At the HSE06 with a spin-orbit shift level, BiBrTe on WSe2 shows a calculated Eg(bottom layer) of 1.720 eV and a calculated Eg(top layer) of 1.226 eV.
According to DFT (r2SCAN), orthorhombic intermetallic ScAg2Au in Pmmn, #59 has an asymmetry parameter of the electric field gradient at Ag of 0.17.